According to one-shot HSE06 on r2SCAN+rVV10 orbitals and geometries, a free-standing (111) film of 5 cation layers cut from monoclinic (P21/c) ZrO2 (at -1.5% biaxial strain, bare) (remark: not checked against measurements; the k-mesh can miss a band edge) has an IP (average of both sides) of 7.96 eV, a χ (mean of both faces) of 2.52 eV and a theoretical band gap (counting any surface states) of 5.44 eV.

According to one-shot HSE06 on r2SCAN+rVV10 orbitals and geometries, an unsupported (101) nanosheet comprising 5 cationic layers of t-HfO<sub>2</sub> (P42/nmc) (indexed on a 3.6 × 3.6 × 5.2 Å cell, with 1 × (O replaced by 2 Cl) on each face per 45 Å² cell) (remark: not checked against measurements; the k-mesh can miss a band edge) has an IP (average of both sides) of 8.54 eV, a χ (mean of both faces) of 3.01 eV and a theoretical band gap (counting any surface states) of 5.52 eV.

At the r2SCAN+rVV10 level, a free-standing (101) film of 8 cation layers cut from polar orthorhombic (Pca21) Hf0.5Zr0.5O2 (polar axis c, Hf and Zr in alternate planes, with 3 × (O replaced by NH) on each face per 37 Å² cell) (remark: not checked against measurements; it may have no barrier to the lower form; sensitive to the arrangement of H; only metastable; the k-mesh can miss a band edge) shows an ionization potential of the positively poled surface of 3.21 eV, an ionization energy of the negative polar surface of 5.04 eV, a χ (P⁺ surface) of 1.27 eV, a χ (P⁻ surface) of 3.10 eV and a theoretical band gap (counting any surface states) of 1.94 eV.